Simulation summary

monoclinic sodium neodymium actinium telluride Na3NdAc2Te6 in C2/m by r2SCAN+rVV10 → electron mass (along b) 0.41 m_e, electron mass (at 23° from the normal to the ab plane) 0.46 m_e, electron mass (along [10−1]) 0.56 m_e
tetragonal sodium actinium fluoride NaAcF4 in P4/mmm by DFT-r2SCAN → electron mass (in the ab plane) 0.50 m_e, electron mass (along c) 0.60 m_e
triclinic lithium lead manganese oxide Li3PbMnO6 in P1 by DFT-r2SCAN → electron mass (at 6° from [01−1]) 10 m_e, electron mass (at 13° from [110]) 29 m_e
orthorhombic In4SeS5 in Pmmn by r2SCAN+rVV10 → electron mass (along b) 0.14 m_e, electron mass (along c) 0.15 m_e, electron mass (along a) 0.16 m_e
rhombohedral Mg2Am3Sb3O14 in R-3m by DFT-r2SCAN → electron mass (in the ab plane) 7.1 m_e, electron mass (along c) 4.6 m_e
orthorhombic lithium calcium vanadium oxide LiCaVO4 in Cmcm by DFT-r2SCAN → electron mass (along a) 2.1 m_e, electron mass (along b) 3.4 m_e, electron mass (along c) 12 m_e
monoclinic K6Ti2OS6 in P2_1/c by r2SCAN+rVV10 → electron mass (along b) 4.4 m_e, electron mass (along c) 4.9 m_e, electron mass (normal to the bc plane) 11 m_e
triclinic C17H15BF2N2O2 in P-1 by r2SCAN+rVV10 → electron mass (at 6° from [1−1−1]) 13 m_e, electron mass (at 23° from [111]) 23 m_e